{"formula": "initially clean Ag(111) after adsorption of 13.9 O atoms per nm²", "case": "reaction O(g) → O(surface), 0.86 nm² slab cell", "xc": "rev-vdW-DF2//r2SCAN+rVV10", "remark": "r2SCAN+rVV10 missed its lab check; a rebuilt layer, which a real surface needn't reach", "integral reaction energy at this coverage, averaged from zero coverage [eV]": -3.49}
{"formula": "corundum (aluminium oxide)", "case": "Zn dopant on an Al site next to a C dopant on an Al site, charge +2, spin 1, about C1 symmetry, nucleus: O with 3 Al at 1.86 to 2.06 Å, 2.73 Å from the atom with the most spin", "xc": "r2SCAN on HSE06 geometries", "remark": "in a test radical the isotropic part was over 25% off the all-electron value", "¹⁷O Fermi contact term [MHz]": -43.1, "anisotropic ¹⁷O hyperfine coupling constant b (A∥ = a + 2b) [MHz]": -53.1}
{"formula": "amorphous In-Ga oxide (In:Ga = 1:5)", "case": "Ga atom (with a share of the trapped electrons; neighbours O at 1.85, 1.89 and 1.95 Å; nearest metal In at 2.53 Å; 4.82 Å from the defect) at interstitial H (charge -1; as a hydroxyl; nearest metals Ga at 2.2 Å, Ga at 2.4 Å, In at 2.7 Å, In at 3.0 Å and Ga at 3.2 Å)", "xc": "r²SCAN", "remark": "such values missed their lab check; a learned potential made the glass; metals trap two of the electrons, and in HSE06 such forms are almost never as stable as charge +1; includes a lasting rearrangement of the glass; the sign means little, as η is near 1", "⁷¹Ga NMR quadrupolar coupling parameter C_Q [MHz]": 18.9, "asymmetry parameter of the nuclear quadrupole interaction": 0.89}
{"formula": "gallium zinc oxide (amorphous, 2 Ga per 1 Zn)", "case": "Ga atom (neighbours O at 1.82, 1.87 and 1.88 Å; H at 1.54 Å; nearest metal Ga at 2.72 Å; 1.54 Å from the defect) at an O vacancy with one H 3.5 Å away (charge -1; as H on metal; the missing O was bonded to 2 Ga and 1 Zn; the metals nearest to the vacant site are Ga at 1.3 Å, Ga at 1.8 Å, Zn at 2.1 Å, Ga at 3.2 Å and Ga at 3.5 Å)", "xc": "LAK ΔSCF on r2SCAN geometries", "remark": "not checked against measurements; a learned potential made the glass; metals trap two of the electrons; without the cell's charged background, about 0.2 eV higher per unit of positive charge", "Ga 2p core-level shift (CLS) from the mean Ga binding energy in the pristine film [eV]": -0.45}
{"formula": "[Cr(NO3)2(H2O)4]⁺(aq)", "case": "octahedral, quartet, ligand bound by 2 O; ligand, in any protonation state: nitrate", "xc": "B3LYP-D4/C-PCM with no outer waters", "distance between chromium and the coordinating oxygen of the ligand [Å]": 1.977, "d_min(Cr–OH2) [Å]": 1.995, "d_max(Cr–OH2) [Å]": 2.017}
{"formula": "reaction HCOOH* → HCO* + OH* on Ir(211) precovered with 1.6 hfac per nm²", "case": "1.82 nm² cell, hfac: hexafluoroacetylacetonate", "xc": "harmonic transition-state theory on optB88-vdW//rev-vdW-DF2", "remark": "the same calculation in rev-vdW-DF2 missed its lab check on clean surfaces' barriers; the barrier may be too high, as the path starts above the reactants' lowest state; any barrier to entering the layer is left out", "base-10 logarithm of the reaction probability per incident gas molecule at 300 °C, if not blocked by the layer": -0.8}
{"formula": "zinc-blende SiGe", "sg": "F-43m", "case": "Re on Si's site, an ordered alloy, charge 0, spin 1/2, about D2d symmetry, nucleus: Si with 4 Ge at 2.40 to 2.41 Å, 3.93 Å from the atom with the most spin, mean of 8 alike", "xc": "HSE06", "remark": "the isotropic part lacks core polarization", "isotropic part of the ²⁹Si hyperfine tensor [MHz]": -23.0, "²⁹Si anisotropic hyperfine parameter b (with A∥ = a + 2b) [MHz]": -2.16}
{"formula": "In-Ga-Zn oxide (amorphous, 2:1:2 metal atomic ratio)", "case": "O atom (bonded to 2 In and 2 Zn; 3.37 Å from the defect) at an O vacancy holding one H (charge -1; as H on metal; the missing O was bonded to 3 In and 1 Zn; nearest metals In at 1.8 Å, In at 2.2 Å, Zn at 2.2 Å, In at 2.3 Å and Zn at 3.7 Å)", "xc": "LAK on r2SCAN geometries", "remark": "such values missed their lab check; a learned potential made the glass; it may ionize in a larger cell; metals trap two of the electrons, and in HSE06 such forms are almost never as stable as charge +1", "nuclear quadrupole coupling constant C_Q of ¹⁷O [MHz]": -1.90}
{"formula": "tetragonal MoSi2(110) ∥ Ti(0001) coincidence interface with Al on an Si site", "case": "areal solute density 1/0.71 nm⁻², commensurate 4:9 surface cells, θ = 0.1°, ε(Ti) = 2.8%, 2.5%", "xc": "GGA-PBEsol", "remark": "the same calculation in r2SCAN missed its lab check; an idealized interface, with no sites tried inside the Ti; a lower structure may exist; the conductor would break within itself first", "ΔW_sep per solute atom (Rice-Wang), solute on the MoSi2 fracture surface, negative for embrittlement [eV]": -0.50}
{"formula": "B4 zinc(II) oxide", "case": "Si dopant on a Zn site next to a Mg dopant on a Zn site, charge +2, Cs symmetry, local vibrational mode: the 5th highest of 9 found about its light atoms", "xc": "r²SCAN", "remark": "its lab check passed, but had no case like this; further local modes may be missing; may lie within the host's longitudinal optical band", "harmonic vibrational frequency [cm⁻¹]": 597, "harmonic vibrational wavenumber after ²⁴Mg → ²⁶Mg substitution of the defect Mg atom [cm⁻¹]": 591}
{"formula": "wurtzite aluminum nitride", "sg": "P6_3mc, #186", "case": "Zn dopant on an Al site next to a Li dopant on an Al site, lowest-energy structure taken separately for each charge", "xc": "HSE06", "remark": "the spin is unsure; not checked against measurements", "formation energy relative to the unstrained crystal at -1.5% hydrostatic volume strain, defect charge 0 [meV]": 159, "formation energy relative to the unstrained crystal at +1.5% hydrostatic volume strain, defect charge 0 [meV]": -166, "formation enthalpy change of the defect in charge state 0 with -2% equibiaxial strain in the (001) plane [meV]": 345, "formation enthalpy change of the defect in charge state 0 with +2% equibiaxial strain in the (001) plane [meV]": -459, "E_form(ε = -1%) − E_form(ε = 0), uniaxial σ ∥ [100], q = 0, lowest-energy orientation [meV]": 64, "E_form(ε = +1%) − E_form(ε = 0), uniaxial σ ∥ [100], q = 0, lowest-energy orientation [meV]": -80}
{"formula": "Mo3Al", "sg": "Pm-3n, #223", "case": "Pd diffusion via vacancies, at a Mo lattice site with a paired Mo vacancy, rich limits bounded by the pure elements or by spontaneously forming vacancies, no competing compounds included", "xc": "optB86b-vdW on r2SCAN geometries", "remark": "the same calculation in r2SCAN missed its lab check; an upper bound; diffusion in real samples may be far faster", "activation energy for diffusion including vacancy formation in the molybdenum-rich limit [eV]": 5.51, "activation energy for diffusion including vacancy formation in the aluminum-rich limit [eV]": 5.21}
{"formula": "indium zinc oxide (amorphous, 5 In per 1 Zn)", "case": "O atom (bonded to 3 In; 3.59 Å from the defect) at interstitial H (charge +1; as a hydroxyl; nearest metals Zn at 2.5 Å, Zn at 2.5 Å, In at 2.7 Å, In at 2.7 Å and In at 2.8 Å)", "xc": "r²SCAN", "remark": "not checked against measurements; a learned potential made the glass; without the cell's charged background, about 0.2 eV higher per unit of positive charge; with the core hole its sign may differ", "initial-state O 1s core-level binding energy shift relative to the O average in the defect-free film [eV]": -0.62, "initial-state O 1s core-level shift (CLS) from the same atom's binding energy in the pristine structure [eV]": -0.09}
{"formula": "the aqueous oxidation of the Ge-Si bond of GeH2(OH)-SiH3 (a cluster model of SiGe) by H2O2 with HCl", "case": "3 further explicit waters, etchant at 1 mol/L, its parts already together, multistep oxidation", "xc": "r2SCAN-D4/SMD//B3LYP-D4", "remark": "this method missed its lab check; in ωB97M-V/SMD it lies below a neighboring minimum, so is no barrier from that side", "ΔG_TS1 referenced to the separate reactants (Si–O bond making and H transfer, T = 25 °C) [kJ/mol]": 54.9}
{"formula": "initially bare GaN(10-10), after adsorbing 6.1 F per nm²", "case": "0.99 nm² cell", "xc": "RPBE//r2SCAN+rVV10", "remark": "a rebuilt layer, which a real surface needn't reach", "vacuum-level shift ΔE_vac from the unmodified surface, with the slab-interior potential as reference [eV]": 1.22}
{"formula": "osmium", "sg": "P6_3/mmc, #194", "case": "substrate-free layer, 3.01 nm thick, parallel to the (11-20) plane, 22-layer slab", "xc": "PBEsol on rescaled r2SCAN geometries", "remark": "this method missed its lab check on elements' work functions", "electron work function [eV]": 4.86}
{"formula": "In-Ga-Zn oxide (amorphous, 1:1:2 metal atomic ratio)", "case": "O atom (bonded to 1 Ga and 2 Zn; 3.29 Å from the defect) at an O vacancy (charge 0; the missing O was bonded to 1 Ga and 2 Zn; nearest metals Zn at 1.6 Å, Ga at 1.6 Å, Zn at 2.1 Å, Zn at 3.3 Å and Ga at 3.3 Å)", "xc": "r²SCAN", "remark": "not checked against measurements; a learned potential made the glass; includes a lasting rearrangement of the glass; with the core hole its sign may differ", "initial-state O 1s core-level binding energy shift relative to the O average in the defect-free film [eV]": 0.01, "initial-state O 1s core-level shift (CLS) from the same atom's binding energy in the pristine structure [eV]": 0.23}
{"formula": "the first transition state in the aqueous oxidation of the Ga-P bond of Ga(OH)2(H2O)-PH2 (a cluster model of GaP) by H2O2", "case": "2 further explicit waters, etchant at 1 mol/L, multistep oxidation; at this point: Ga-O forms and 2 H transfers", "xc": "B3LYP-D4/C-PCM", "r(Ga–P_leaving) [Å]": 2.338, "absolute value of the imaginary frequency [cm⁻¹]": 851, "gallium–oxygen separation along the forming bond [Å]": 2.102, "bond angle between the attacking and departing groups [°]": 95}
{"formula": "amorphous In-Ga oxide (In:Ga = 2:1)", "case": "O atom (neighbours In at 2.00 Å (which has 5 O), In at 2.09 Å (5 O), In at 2.13 Å (6 O)), defect-free, quenched sample 7", "xc": "r2SCAN ΔSCF", "remark": "not checked against measurements; a learned potential made the glass", "O 1s core-level shift (CLS) from the mean O binding energy in the pristine film [eV]": -0.54}
{"formula": "monoclinic ZrO2", "sg": "P21/c", "case": "W on Zr's site, charge 0, spin 1, about C1 symmetry", "xc": "HSE06", "spin population summed over all O atoms [electrons]": 0.41, "spin population summed over all W atoms [electrons]": 1.51, "spin population summed over all Zr atoms [electrons]": 0.08}
{"formula": "F on O's site in amorphous In-Zn oxide (In:Zn = 1:3)", "case": "mean over sites", "xc": "DD-PBE0", "remark": "a learned potential made the glass; not checked against measurements; a lower hop is often missed; one hop doesn't show how mobile it is", "lowest energy barrier for one F jump between sites at charge state +1 [eV]": 1.62}
{"formula": "HfZrO4", "sg": "Pc", "case": "C on O's site next to F on O's site, polar orthorhombic phase, Hf and Zr in alternate (001) planes, charge -2, spin 1/2, on the O site with 1 Hf and 2 Zr at a mean 2.11 Å and the O site with 2 Hf and 2 Zr at a mean 2.19 Å, about C1 symmetry, nucleus: Hf with 7 O at 2.05 to 2.26 Å, 3.23 Å from the atom with the most spin", "xc": "DD-PBE0 on HSE06 geometries", "net unpaired spin inside the atomic Voronoi polyhedron [electrons]": 0.077}
{"formula": "amorphous In-Zn oxide (In:Zn = 2:1)", "case": "O atom (neighbours In at 2.15 Å (which has 6 O), In at 2.16 Å (5 O), In at 2.22 Å (6 O), Zn at 2.39 Å (5 O)), defect-free, quenched sample 5, 1 eV broadening, energy scale calibrated to ZnO's measured peak", "xc": "r2SCAN with half a core hole", "remark": "such values missed their lab check; a learned potential made the glass", "O K-edge XANES onset energy at σ = 0.25 Mb [eV]": 530.85, "O K-edge XAS centroid (528–548 eV) [eV]": 538.14, "O K-edge XANES peak energy (peak 1 of 3) [eV]": 533.2, "O K-edge absorption peak energy (2nd of 3 peaks) [eV]": 538.0, "energy of the 3rd of 3 peaks in the O K-edge XAS spectrum [eV]": 543.7}
{"formula": "initially bare Mo(110), then modified (added F: 14.3 per nm²)", "case": "recoil ejection of F from the surface, kick along the outward normal to the F atom, which has 2 F-Mo bonds to the surface and is outermost, 0.84 nm² cell at 0 K", "xc": "r²SCAN", "mean length of its F-Mo bonds to the surface before the kick [Å]": 2.09, "pre-kick Bader charge of the kicked F [e]": -0.62, "mean Bader charge on the bonded Mo neighbors before the kick [e]": 0.62}